First-principles data

formula & symmetry & system & theory & remark & result \\
\hline
amorphous HfO$_{2}$ with 6.7 OH/nm² & - & tetrakis(dimethylamido)hafnium adsorbed on a full inhibitor layer of methanesulfonic acid (bound by MeSO3H + OH* → CH3SO3* + H2O; 4.2 per nm²), 1.19 nm² cell & HSE06-D3(BJ)//r²SCAN+rVV10 & not checked against measurements; one patch of a glass that a learned potential made & molecular E$_{ads}$, negative for exothermic adsorption -0.94 eV \\
hydroxylated α-cristobalite SiO$_{2}$(101) (single silanols, 4.9 OH/nm²) & - & surface O atom (bonded to Si, and to Hf of the adsorbate; 0.3 Å below the adsorbate-free surface's top heavy atom) beside the adsorbed product of the step O-HfI3* + NH3 → O-HfI2(NH2)* + HI (earlier: HfI4 binds at O-H and loses I as HI), coverage 0.61 per nm² & r²SCAN on r²SCAN+rVV10 geometries & the product may have lower forms & O Bader charge (ground state) -1.44 e; Bader charge on core-ionised O, counting the hole's positive charge -0.83 e \\
HCOOH* → HCOO* + H* on Rh(111) precovered with 6.0 Cl/nm² & - & 1.01 nm² cell & rev-vdW-DF2 & this method missed its lab check on clean surfaces' barriers; any barrier to entering the layer is left out & energy of the activated complex relative to the reactant in the gas phase -0.15 eV \\
gas-phase dissociation PMe2(iPr) → PMe2 + iPr & - & - & PBE0-D3(BJ)//ωB97X-D3(BJ) & not checked against measurements & 0 K bond dissociation energy 2.74 eV \\
elementary step CCHCH(O)CH$_{2}$CC* + O* → CCCH$_{2}$CH(O)CC* + OH* on W(110) & - & - & optB88-vdW//rev-vdW-DF2 & not checked against measurements & reaction energy with each species adsorbed separately 1.16 eV \\
ClF$_{3}$ adsorption on Si(100)-2×1 with a single H on each atom of every dimer & - & coverage 0.85 per nm², intact & rev-vdW-DF2//r²SCAN+rVV10 & not checked against measurements; at best metastable, as a reacted form is lower in r2SCAN+rVV10 & adsorption energy, negative when adsorption is favourable -0.50 eV \\
ZrBi$_{2}$ & Pnnm & r2SCAN structure, axes c < a < b & HSE06 + Boltzmann transport with a constant mean free path & not checked against measurements; without dispersion, so weakly bound layers or chains may lie too far apart & three-axis-averaged transverse orbital Δρ/ρ(0) at Bℓ = 100 T nm (ℓ the mean free path) 5.8 %; three-axis-averaged transverse orbital Δρ/ρ(0) at Bℓ = 1000 T nm (ℓ the mean free path) 130 %; three-axis-averaged longitudinal orbital magnetoresistance at Bλ = 100 T·nm 2.1 %; three-axis-averaged longitudinal orbital magnetoresistance at Bλ = 1000 T·nm 19 % \\
gaseous GaMe2(StBu) & - & name: (tert-butanethiolato)dimethylgallium & ωB97M-V//ωB97X-D3(BJ) & not checked against measurements & VIE 8.64 eV; adiabatic ionisation potential (AIP) 8.10 eV; adiabatic electron affinity 0.16 eV; vertical electron detachment energy of the anion 1.22 eV \\
Σ3 (112)[1$\bar{1}$0] symmetric tilt grain boundary of CsCl-structured NiAl with B in interstitial sites & - & 4.98 solute atoms per nm² & r²SCAN + Landauer transport & this method missed its lab check on pure metals' clean boundaries; may not be converged & impurity-induced excess boundary resistance (resistance × area) 0.33 fΩ m²; specific resistance 0.621 fΩ m²; electron reflection coefficient R (mean) 39.4 %; area-normalised Landauer conductance, G/A 0.6345 ×10¹⁵ S/m² \\
nitrogen-on-oxygen substitutional defect in amorphous indium-gallium-zinc oxide (In:Ga:Zn molar ratio of 5:1:6) & - & at an O site originally bonded to Zn at 2.02 Å, In at 2.14 Å, Zn at 2.24 Å, In at 2.36 Å, Fermi level at the conduction band minimum, against ½N2 and ½O2 & r²SCAN & a learned potential made the glass; not checked against measurements, and a related check on crystals missed; one site in one model & defect formation energy, q = +1 4.47 eV; defect formation energy, q = -1 4.37 eV \\
gas-phase dissociative ionization e⁻ + C6F5 → C6F4 (SMILES Fc1c#cc(F)c(F)c1F) + F⁺ + 2 e⁻ & - & parent molecule: pentafluorophenyl radical & r²SCAN-D4//ωB97X-D3(BJ) & not checked against measurements & 0 K thermochemical threshold energy 21.66 eV \\
a-Si$_{2}$N$_{2}$O with NH$_{2}$, OH and NH surface densities of 1.7, 3.4 and 3.4 nm⁻² & - & reaction O-[C3H9Si]* + MoO2Cl2 → O-MoOCl2(O[C3H9Si])* at a full inhibitor layer of (dimethylamino)trimethylsilane (bound by SiMe3(NMe2) + H* → SiC3H9* + C2H7N; 2.5 per nm²), less one molecule per cell,, 1.18 nm² cell, gas at 10 Pa & transition-state theory on rev-vdW-DF2//r²SCAN+rVV10 & not checked against measurements; an unconfirmed saddle; its edge-sharing tetrahedra may be unusually reactive; one patch of a glass that a learned potential made; the slab has a lower form; with estimated vibrations & lg(k/s⁻¹) for the reaction starting from the adsorbed state, 400 °C -3.1 \\
ZrRu2 & P63/mmc & r2SCAN structure & r²SCAN+SOC + Boltzmann transport with a constant mean free path & the same calculation in r2SCAN missed its lab check; the mean Hall coefficient's sign depends on the scattering that is assumed & weak-field ordinary Hall coefficient at 295 K with the magnetic field along the a axis 1.31 ×10⁻¹⁰ m³/C; low-field ordinary Hall coeff. (295 K, B ∥ c, n-type negative) -2.58 ×10⁻¹⁰ m³/C; ordinary Hall effect (OHE) coefficient averaged over orientations at 295 K (weak field, negative for electrons) 0.014 ×10⁻¹⁰ m³/C \\
Bi-doped Ge (Fd-3m, 3.12 at.% substitutional Bi, 1.4×10²¹ cm⁻³) & - & periodic array of neutral dopants, at the undoped r2SCAN lattice, no spin-orbit coupling, conduction band edge taken at L & HSE06 on r²SCAN geometries & this method missed its lab check; the band edge that is followed isn't the host's outermost in this method & theoretical bandgap shift upon doping, measured between the host-like band edges -0.073 eV \\
CuAl$_{2}$ & I4/mcm & Ar incorporated on the Al sublattice & RPBE + defect scattering theory & not checked against measurements & direction-averaged residual resistivity per atomic percent in the dilute limit 11.6 μΩ cm per at.% \\
a-InGaZnO$_{4}$ (cooling rate 3 K/ps) & - & Zn atom (bonded to 4 O; 2.08 Å from the defect) at an O vacancy holding one H (charge +1; as H on metal; the missing O was bonded to 2 In and 1 Zn; nearest metals Zn at 2.1 Å, In at 2.1 Å, In at 2.1 Å, Ga at 3.0 Å and Zn at 3.5 Å) & HSE06 on r²SCAN geometries & such values missed their lab check; a learned potential made the glass & ⁶⁷Zn quadrupolar coupling constant C_Q 27.8 MHz \\
ligand exchange between [WO$_{4}$]²⁻ and H$_{4}$SiO$_{4}$ in water (yielding [WO$_{3}$(H$_{2}$SiO$_{4}$)]²⁻ + H$_{2}$O) & - & ligand, in any protonation state: silicate & PBE0-D3(BJ)/SMD//B3LYP-D4 with no outer waters & not checked against measurements, and ωB97M-V/SMD's mean absolute error on binding constants is 8.1 log units & decimal logarithm of the equilibrium constant K at 25 °C -4.1 \\
wurtzite ZnO & P63mc & interstitial O, charge +1, spin 1/2, about C1 symmetry, nucleus: O with 4 Zn at 1.93 to 1.99 Å, 2.7 Å from the atom with the most spin & DD-PBE0 on HSE06 geometries & - & ¹⁷O A$_{iso}$ -3.39 MHz; axial component of the ¹⁷O hyperfine tensor, (A∥ − A$_{iso}$)/2 -2.84 MHz; oxygen-17 quadrupole coupling constant (QCC) -1.22 MHz; spin-up minus spin-down electron count in the atom's Voronoi cell 0.015 electrons \\
amorphous Al$_{2}$O$_{3}$ with 7.2 OH/nm² & - & band of the bend of OH bonded to Al (mixed with the Al-O stretch of OH bonded to Al; the higher in wavenumber of 2 such; 2 modes per cell), 1.1 nm² cell & rev-vdW-DF2 & such values missed their lab check in r2SCAN+rVV10; one small patch, and a learned potential made the glass & harmonic band position averaged over modes with intensities as weights 731 1/cm \\
the gas-phase reaction MoMe6 + H2O → MoMe5(OH) + CH4 & - & - & transition-state theory on ωB97M-V//PBE0-D3(BJ) & not checked against measurements; the barrier from the reactants' complex may be much higher & log10 of the rate per molecule in s⁻¹ at a co-reactant partial pressure of 100 Pa and 200 °C -4.3; log10 of the rate per molecule in s⁻¹ at a co-reactant partial pressure of 100 Pa and 300 °C -3.2; log10 of the rate per molecule in s⁻¹ at a co-reactant partial pressure of 100 Pa and 400 °C -2.4 \\
the gas-phase ion-pair formation e⁻ + nPr → CH3CH2CH⁺ (rearranged) + H⁻ + e⁻ & - & parent molecule: propyl radical & B2GP-PLYP-D3(BJ)//ωB97X-D3(BJ) & not checked against measurements & 0 K thermochemical threshold energy 10.36 eV \\
gaseous SbH2Me & - & name: dihydrido(methyl)antimony & PBE0-D3(BJ)//ωB97X-D3(BJ) & not checked against measurements & VIE 9.17 eV; adiabatic ionisation potential (AIP) 8.65 eV \\
bare W(110) versus amorphous Si$_{3}$N$_{4}$ with 4.3 NH$_{2}$ and 4.3 NH per nm² & - & initial uptake of tetrakis(dimethylamido)hafnium after the inhibitor pyrrole (100 Pa; a layer with a one-molecule gap in each cell wherever it stays), precursor at 10 Pa & transition-state theory on rev-vdW-DF2//r²SCAN+rVV10 (no better than guessing on published processes) & this method missed its lab check on sticking probabilities; first steps on ideal surfaces, not a film's selectivity; one patch of a glass that a learned potential made; the slab has a lower form; this approach missed its lab check on selectivity; uptake on Si3N4 is rough; uptake on W(110) may be too low & base-10 logarithm of the uptake rate on W(110) relative to Si$_{3}$N$_{4}$ at 150 °C 1.9; base-10 logarithm of the uptake rate on W(110) relative to Si$_{3}$N$_{4}$ at 250 °C 1.5; base-10 logarithm of the uptake rate on W(110) relative to Si$_{3}$N$_{4}$ at 350 °C 1.3 \\
gaseous Zr(OMe)4(NH3) & - & name: amminetetramethoxozirconium & ωB97X-D3(BJ) & - & minimum center–ligand bond length r(Zr–O) 1.935 angstrom; longest center-to-ligand Zr–O distance 1.982 angstrom; internuclear separation R(Zr–N) 2.437 angstrom; min ∠N-Zr-O 80 degrees; largest angle subtended at Zr by N and O 179 degrees; smallest O–Zr–O valence angle 99 degrees \\